Simulation summary

We ran DFT-LDA on plattnerite (PbO2) (-0.75% uniaxial strain along [100]) and found that its lowest zone-center optical phonon frequency (negative if imaginary) is -52.80 cm^-1.
When cubic Nb3Co in Pm-3n is calculated with r2SCAN meta-GGA, the bulk resistivity at room temperature is 30 μΩ-cm.